Calculated properties

1. dehydrated natrolite (Na2Al2Si3O10) (space group C2): r²SCAN + spin-orbit coupling valence-band spin splitting 0.00 meV, magnitude of the conduction-band spin splitting 0.00 meV
2. tetragonal lithium calcium lutetium fluoride (Li2CaLuF8) (space group I-4): r²SCAN DOS at EF 0.78 per eV per atom
3. orthorhombic intermetallic HfVIr (space group Imma): r²SCAN average Hf Bader charge 1.53 e, average V Bader charge 0.57 e, average Ir Bader charge -2.11 e
4. hexagonal intermetallic EuHg3 (space group P63/mmc): r²SCAN width of the energy range where the principal components of Re ε differ in sign 0.00 eV, mean imaginary dielectric constant ε₂ due to interband transitions at wavelengths of 800 to 2500 nm 44
5. orthorhombic RbNbB2O6 (space group Pmn21): r²SCAN shear modulus μ 26.8 GPa, E-modulus 67.9 GPa, Poisson coefficient 0.27, crystallographic density Dx 3.49 g cm⁻³, incompressibility K 47.0 GPa, universal elastic anisotropy index 3.8
6. orthorhombic scandium silicide (ScSi3) (space group Cmcm): r²SCAN average Sc Bader charge 1.48 e, average Si Bader charge -0.49 e
7. orthorhombic intermetallic Pd4AuGa (space group Cmmm): r²SCAN absorption cross section per unit volume of a small sphere in water from 400 to 700 nm 20 μm²/μm³, absorption cross section per unit volume of a small sphere in water from 700 to 1350 nm 4.4 μm²/μm³
8. trigonal silver zinc iron fluoride (AgZnFeF6) (space group P-31c): r²SCAN+U volume per atom 13.8 Å^3/atom